Compound & Case & Theory & Remark & E(initial) − E(neutral DB) − E(H2, gas) − E(hole at Si0.75Ge0.25 VBM) [eV] & Transition-state energy relative to an isolated neutral dangling bond, gas-phase H2 and a hole at the valence-band maximum of Si0.75Ge0.25 [eV] & E_final − [E(isolated DB⁰) + E(H2, gas) + E(h⁺ at Si0.75Ge0.25 VBM)] [eV] \\
\hline
Si₂Ge≡Ge• centre near the SiO2/relaxed Si0.75Ge0.25(001) interface & 0.9 Å into the Si0.75Ge0.25 from interface 1, total charge +1, reaction: Ge-H + H in a bond of the channel → bare Ge + H2 & HISS & one path at one site in one model; the same calculation in HSE06 missed its lab check & -0.75 & 0.60 & 0.02 \\